{"formula": "Ti2SiS5", "sg": "P1", "xc": "r2SCAN+rVV10", "formation energy from the elements [eV/atom]": -1.29}
{"formula": "Cs2K2Tc2O3(PO4)2", "sg": "No. 166", "xc": "HSE06", "formation energy from the elements [eV/atom]": -2.02}